First-principles data

| Compound | Space group | System | Theory | Volume [Å³ per atom] |
|---|---|---|---|---|
| CdCoO2 | P-4m2 | -0.5% uniaxial strain along [110] | DFT (PBEsol) | 13.4 |